La5Ru19P12 (space group P-62m) / r²SCAN / formation energy: -0.9 eV atom⁻¹
Mg3Ta2O8 (space group C2/c), (021) surface / r²SCAN / surface energy per unit area: 0.9 J/m2